PBEsol run on KTaN2 (I-42d, #122) finished: conduction-band effective mass = 0.58 m_0
HSE12 run on Sc2Zr2O7 (C2/m) finished: conduction-band effective mass = 0.65 m_0
PBEsol run on Na2LiSc6Nb3N12 (Fmm2) (remark: doubtful) finished: conduction-band effective mass = 0.50 m_0
HSE06 run on BeZnMg6S8 (Amm2, #38) finished: conduction-band effective mass = 0.26 m_0
mTASK run on Rb2Ag2CdHgSe4 (C222, #21) finished: conduction-band effective mass = 0.32 m_0
PBEsol run on MgHgZnTe3 (Cm, #8) finished: conduction-band effective mass = 0.07 m_0
r2SCAN+D3(BJ) run on Hf2Zr3SSe9 (Cm) (remark: doubtful) finished: conduction-band effective mass = 0.52 m_0
PBEsol run on CsPbInBr4Cl2 (C2, #5) finished: conduction-band effective mass = 0.98 m_0
N12 run on GaB2P3 (Imm2, #44) finished: conduction-band effective mass = 0.34 m_0
TM run on Pb4SnS2Se3 (Cm, #8) (remark: doubtful: the gap is so narrow that the bands may be inverted) finished: conduction-band effective mass = 0.11 m_0
LDA run on ScTl5S4 (C2/m), sheet, 2 layers finished: conduction-band effective mass = 0.36 m_0
mBEEF run on KTl2Br3 (Immm) (remark: doubtful) finished: conduction-band effective mass = 0.54 m_0